First-principles data

PdCu2Al3 (#123); GGA-PBEsol; E_form: -0.4 eV atom⁻¹
U3O8 (P-31m), +3.6% shear strain between [1-100] and [11-20]; GGA-PBEsol; average nearest-neighbor distance: 2.115 Å; shortest O–neighbor distance in the first coordination shell: 2.065 Å; maximum distance from O to its first-shell neighbors: 2.671 Å
Ni3Mo2Al (#123); GGA-PBEsol; min. optical phonon freq. at Γ (imag. as negative): 110.2 cm⁻¹
nickel tungstate (NiWO4) (#13); GGA-PBEsol (remark: doubtful); directionally averaged hole effective mass (harmonic mean): 1.593 m_0
ThTlAuSe3 (Cmcm); GGA-PBEsol; absorption edge at α = 10 μm⁻¹: 2.085 eV; optical reflectivity at a wavelength of 589 nm: 39.72 %; index of refraction n for 589 nm light: 4.348; extinction coefficient k at 589 nm: 0.503; index of refraction n for 193 nm light: 1.823; extinction coefficient k at 193 nm: 1.920
Zr2PbC MAX phase; WC; density of states N(E) averaged over approximately EF ± 0.2 eV: 0.429 states/eV per atom
CdSnSSe (#25), at 4 gigapascals; HSE06 hybrid DFT; density of states N(E) averaged over approximately EF ± 0.2 eV: 0.138 states/eV per atom
ZrMoSiC3 (#156); SCAN (remark: doubtful: it includes the strain energy of another functional's geometry); E_form: 0.1 eV atom⁻¹